Computed values

a shorted capacitor of tetragonal (P4mm) KNbO3 (001) between Al(001) electrodes, 17 cation planes thick, ending in KO, fcc Al strained to fit the film, abrupt single-domain model, planes counted from the interface that the polarization points away from / r2SCAN+rVV10 (remark: not checked against measurements; an electrode reconstructed) / Bader charge averaged over the cations in cation plane 1 0.78 e / Bader charge averaged over the cations in cation plane 2 2.85 e / Bader charge averaged over the cations in cation plane 3 0.83 e / Bader charge averaged over the cations in cation plane 4 2.86 e / Bader charge averaged over the cations in cation plane 5 0.83 e / Bader charge averaged over the cations in cation plane 6 2.86 e
wurtzite-phase AlN (0001) layer between two grounded Re (0001) contacts, 8 cation planes thick, hcp Re strained to fit the film, abrupt single-domain model, planes counted from the interface that the polarization points away from / r2SCAN+rVV10 (remark: not checked against measurements) / Bader charge averaged over the cations in cation plane 1 2.39 e / Bader charge averaged over the cations in cation plane 2 2.40 e / Bader charge averaged over the cations in cation plane 3 2.40 e / Bader charge averaged over the cations in cation plane 4 2.40 e / Bader charge averaged over the cations in cation plane 5 2.40 e / Bader charge averaged over the cations in cation plane 6 2.40 e